Q: What does scalar-relativistic MP2 give for an isolated pair of neutral Na and Ge atoms (lowest electronic state found, head-on collision, by centre-of-mass energy) (remark: not checked against measurements)?
A: The turning-point distance for a collision energy of 1 eV is 1.925 Å, the turning-point distance for a collision energy of 3 eV is 1.751 Å, the turning-point distance for a collision energy of 10 eV is 1.447 Å, the turning-point distance for a collision energy of 30 eV is 1.148 Å, the turning-point distance for a collision energy of 100 eV is 0.881 Å and the turning-point distance for a collision energy of 300 eV is 0.665 Å.

Task: estimate the rev-vdW-DF2//r²SCAN+rVV10 result for the reaction O-H* + Hf(NEtMe)4 → O-Hf(NEtMe)3* + HNEtMe (Hf(NEtMe)4 = tetrakis(ethylmethylamido)hafnium) on native oxide of Co metal (wurtzite CoO(0001) model, 5.7 bridging OH groups per nm²) (1.40 nm² cell) (remark: r2SCAN+rVV10 missed its lab check on barriers; includes a rearrangement of the surface; this method nearly closes the oxide's gap).
Answer: activation energy Ea referenced to the adsorbed state 0.21 eV

Task: estimate the CCSD(T)//ωB97X-D3(BJ) result for SiCl₂BrI → SiCl₂I + Br (gas phase) (remark: not checked against measurements).
Answer: ΔE_diss(0 K) 3.78 eV

Q: What does r²SCAN+rVV10 give for a single Ni atom adsorbed on free-standing pentagonal PdSe₂ monolayer (remark: depends on the cell's size; not checked against measurements)?
A: The ΔHf(q = 0) vs fcc Ni is 1.18 eV.